formula; symmetry; functional; magnetic moment [μ_B/atom]
Ga₂Au₂Sr; #59; r2SCAN meta-GGA; 0.00
AlLiPoTe; #24; HSEsol; 0.00
K6MgSi8; Pnnm; r2SCAN meta-GGA; 0.00
CoCs₄O₂Te; #71; r2SCAN+rVV10; 0.00
Cd2SiS4; I-4; r2SCAN meta-GGA; 0.00
SnCl₂F₂; #64; r2SCAN meta-GGA; 0.00
RbYHgTe3; Cmcm; r2SCAN meta-GGA; 0.00
Mn2HfIn; Fm-3m; r2SCAN meta-GGA; 1.53
WMgO₄; #216; r2SCAN meta-GGA; 0.00
CsVH3; Ama2; r2SCAN+rVV10; 0.00
IrSr₂H₅; #129; DFT (PBE); 0.00
Cr₃Si₁₁O₁₆Se₉; #164; r2SCAN meta-GGA; 0.00